PdAl4Si (space group R-3m); DFT (r2SCAN); interband part of Im ε(ω) at a photon energy of 0.5 eV: 78; interband part of Im ε(ω) at a photon energy of 0.75 eV: 40; interband part of Im ε(ω) at a photon energy of 1 eV: 20; interband part of Im ε(ω) at a photon energy of 1.25 eV: 18; interband part of Im ε(ω) at a photon energy of 1.5 eV: 13; interband part of Im ε(ω) at a photon energy of 2 eV: 14
HfNiPt (space group #129); DFT (r2SCAN); interband part of Im ε(ω) at a photon energy of 3 eV: 15; interband part of Im ε(ω) at a photon energy of 5 eV: 8.3
LaIrAl (space group #62); DFT (r2SCAN); interband part of Im ε(ω) at a photon energy of 3 eV: 16; interband part of Im ε(ω) at a photon energy of 5 eV: 9.7
Sc$_{2}$RhPtIn$_{4}$ (space group #38); DFT (r2SCAN); interband part of Im ε(ω) at a photon energy of 3 eV: 14; interband part of Im ε(ω) at a photon energy of 5 eV: 7.9
LaRhPtGa$_{2}$ (space group #129); DFT (r2SCAN); interband part of Im ε(ω) at a photon energy of 0.5 eV: 50; interband part of Im ε(ω) at a photon energy of 0.75 eV: 47; interband part of Im ε(ω) at a photon energy of 1 eV: 45; interband part of Im ε(ω) at a photon energy of 1.25 eV: 34; interband part of Im ε(ω) at a photon energy of 1.5 eV: 24; interband part of Im ε(ω) at a photon energy of 2 eV: 16
Ca$_{5}$PdPt$_{2}$ (space group #140); DFT (r2SCAN); interband part of Im ε(ω) at a photon energy of 0.5 eV: 64; interband part of Im ε(ω) at a photon energy of 0.75 eV: 40; interband part of Im ε(ω) at a photon energy of 1 eV: 28; interband part of Im ε(ω) at a photon energy of 1.25 eV: 19; interband part of Im ε(ω) at a photon energy of 1.5 eV: 14; interband part of Im ε(ω) at a photon energy of 2 eV: 12
Fe$_{3}$ZnAl$_{4}$ (space group #123); DFT (r2SCAN); interband part of Im ε(ω) at a photon energy of 0.5 eV: 36; interband part of Im ε(ω) at a photon energy of 0.75 eV: 39; interband part of Im ε(ω) at a photon energy of 1 eV: 32; interband part of Im ε(ω) at a photon energy of 1.25 eV: 27; interband part of Im ε(ω) at a photon energy of 1.5 eV: 26; interband part of Im ε(ω) at a photon energy of 2 eV: 24
MoCrRuPt (space group #47); DFT (r2SCAN); interband part of Im ε(ω) at a photon energy of 0.5 eV: 65; interband part of Im ε(ω) at a photon energy of 0.75 eV: 37; interband part of Im ε(ω) at a photon energy of 1 eV: 39; interband part of Im ε(ω) at a photon energy of 1.25 eV: 43; interband part of Im ε(ω) at a photon energy of 1.5 eV: 43; interband part of Im ε(ω) at a photon energy of 2 eV: 43
In$_{2}$GaSn$_{3}$ (space group #65); DFT (r2SCAN); interband part of Im ε(ω) at a photon energy of 3 eV: 5.8; interband part of Im ε(ω) at a photon energy of 5 eV: 1.2
FePd6Te (space group P4/mmm); DFT (r2SCAN); interband part of Im ε(ω) at a photon energy of 0.5 eV: 67; interband part of Im ε(ω) at a photon energy of 0.75 eV: 54; interband part of Im ε(ω) at a photon energy of 1 eV: 48; interband part of Im ε(ω) at a photon energy of 1.25 eV: 43; interband part of Im ε(ω) at a photon energy of 1.5 eV: 38; interband part of Im ε(ω) at a photon energy of 2 eV: 29
CaRh$_{2}$GeSi (space group #107); DFT (r2SCAN); interband part of Im ε(ω) at a photon energy of 0.5 eV: 24; interband part of Im ε(ω) at a photon energy of 0.75 eV: 33; interband part of Im ε(ω) at a photon energy of 1 eV: 22; interband part of Im ε(ω) at a photon energy of 1.25 eV: 18; interband part of Im ε(ω) at a photon energy of 1.5 eV: 20; interband part of Im ε(ω) at a photon energy of 2 eV: 16
TiNbZnSn (space group #47); DFT (r2SCAN); interband part of Im ε(ω) at a photon energy of 0.5 eV: 55; interband part of Im ε(ω) at a photon energy of 0.75 eV: 54; interband part of Im ε(ω) at a photon energy of 1 eV: 31; interband part of Im ε(ω) at a photon energy of 1.25 eV: 24; interband part of Im ε(ω) at a photon energy of 1.5 eV: 18; interband part of Im ε(ω) at a photon energy of 2 eV: 17
MgHf$_{2}$Zr (space group #99); DFT (r2SCAN); interband part of Im ε(ω) at a photon energy of 3 eV: 14; interband part of Im ε(ω) at a photon energy of 5 eV: 6.1
YMo$_{3}$B$_{7}$ (space group #62); DFT (r2SCAN); interband part of Im ε(ω) at a photon energy of 3 eV: 17; interband part of Im ε(ω) at a photon energy of 5 eV: 12
CaMnCoC$_{2}$ (space group #119); DFT (r2SCAN); interband part of Im ε(ω) at a photon energy of 0.5 eV: 30; interband part of Im ε(ω) at a photon energy of 0.75 eV: 19; interband part of Im ε(ω) at a photon energy of 1 eV: 18; interband part of Im ε(ω) at a photon energy of 1.25 eV: 22; interband part of Im ε(ω) at a photon energy of 1.5 eV: 15; interband part of Im ε(ω) at a photon energy of 2 eV: 11
Li$_{5}$SnAs$_{3}$ (space group #15); DFT (r2SCAN); interband part of Im ε(ω) at a photon energy of 3 eV: 5.0; interband part of Im ε(ω) at a photon energy of 5 eV: 10